r²SCAN predicts that triclinic As<sub>6</sub>H<sub>4</sub>Mg<sub>7</sub>O<sub>24</sub> in P-1, #2 has an electron effective mass of 0.46 electron masses.
r2SCAN+rVV10 gives monoclinic AuBr<sub>4</sub>Rb in P2<sub>1</sub>/c, #14 an electron effective mass of 3.60 electron masses.
r²SCAN predicts that rhombohedral Ba<sub>3</sub>BiO<sub>6</sub>Sr in R-3, #148 has an electron effective mass of 1.30 electron masses.
r²SCAN gives orthorhombic O<sub>5</sub>Sc<sub>2</sub>Ti in Cmc2<sub>1</sub>, #36 an electron effective mass of 3.30 electron masses.
r2SCAN+rVV10 gives orthorhombic Bi<sub>2</sub>Cl<sub>7</sub>Fr in Cmmm, #65 an electron effective mass of 0.25 electron masses.
r2SCAN+rVV10 gives monoclinic C<sub>13</sub>H<sub>13</sub>NO<sub>5</sub> in Pc, #7 an electron effective mass of 8.60 electron masses.
r2SCAN+U predicts that Sr2NiTeO6 in I4/m has an electron effective mass of 0.40 electron masses.
r2SCAN+rVV10 predicts that K2CdZr(C2O4)4·8H2O in I-4 has an electron effective mass of 13.00 electron masses.
r2SCAN+rVV10 predicts that monoclinic Ba<sub>5</sub>CaTe<sub>6</sub> in C2/m, #12 has an electron effective mass of 0.39 electron masses.
r2SCAN+U predicts that sarcopside-type Co<sub>3</sub>O<sub>8</sub>P<sub>2</sub> has an electron effective mass of 16.00 electron masses.
r2SCAN+rVV10 gives rhombohedral Ag<sub>3</sub>Sc<sub>3</sub>Te<sub>8</sub>Zr in R-3m, #166 an electron effective mass of 0.68 electron masses.
r2SCAN+rVV10 predicts that trigonal Cl<sub>6</sub>CsHfRb in P-31c, #163 has an electron effective mass of 14.00 electron masses.
r2SCAN+U gives rhombohedral CdNi<sub>4</sub>O<sub>8</sub> in R-3m, #166 an electron effective mass of 1.40 electron masses.
r²SCAN predicts that Cd(OH)2 in Cm has an electron effective mass of 0.34 electron masses.
r²SCAN gives triclinic La<sub>5</sub>MgO<sub>16</sub>Re<sub>3</sub> in P-1, #2 an electron effective mass of 24.00 electron masses.
r2SCAN+rVV10 gives Tl2CeAcS4 in P2/m an electron effective mass of 7.10 electron masses.
r²SCAN gives orthorhombic HfSe<sub>5</sub>Y<sub>2</sub> in Pnma, #62 an electron effective mass of 0.74 electron masses.
r2SCAN+rVV10 gives monoclinic Se<sub>6</sub>TbTl<sub>3</sub>Tm<sub>2</sub> in C2/m, #12 an electron effective mass of 0.80 electron masses.
r2SCAN+rVV10 predicts that triclinic C<sub>28</sub>H<sub>26</sub>N<sub>4</sub>NiO<sub>10</sub> in P-1, #2 has an electron effective mass of 10.00 electron masses.
r²SCAN predicts that RbYP2O7 in P21/c has an electron effective mass of 0.55 electron masses.
r²SCAN predicts that Na2BaSi4 in Ima2 has an electron effective mass of 0.88 electron masses.
r2SCAN+U+rVV10 gives triclinic Br<sub>6</sub>K<sub>2</sub>MnTl in P-1, #2 an electron effective mass of 1.70 electron masses.
r2SCAN+rVV10 predicts that CdZn2Te3 in Cc has an electron effective mass of 0.11 electron masses.
r²SCAN predicts that cubic Ba<sub>3</sub>In<sub>2</sub>O<sub>11</sub>Zn<sub>5</sub> in F-43m, #216 has an electron effective mass of 0.29 electron masses.
r²SCAN gives monoclinic Ca<sub>3</sub>HfN<sub>6</sub>Zr<sub>2</sub> in C2/m, #12 an electron effective mass of 0.31 electron masses.
r2SCAN+rVV10 gives monoclinic BiBr<sub>4</sub>Li in C2/m, #12 an electron effective mass of 0.47 electron masses.
r2SCAN+U gives B-site ordered inverse spinel Fe<sub>2</sub>NiO<sub>4</sub> in P4<sub>1</sub>22, #91 an electron effective mass of 11.00 electron masses.
r2SCAN+rVV10 predicts that GaGeTe in R-3m has an electron effective mass of 0.22 electron masses.
r2SCAN+rVV10 gives monoclinic GaI<sub>2</sub> in C2/m, #12 an electron effective mass of 0.38 electron masses.
r2SCAN+rVV10 gives Sr2UP3 in C2/m an electron effective mass of 7.00 electron masses.
r2SCAN+U gives monoclinic FeHfO<sub>12</sub>S<sub>3</sub> in Cc, #9 an electron effective mass of 11.00 electron masses.
r2SCAN+U+rVV10 gives ZrTiBr4 in Cm an electron effective mass of 5.40 electron masses.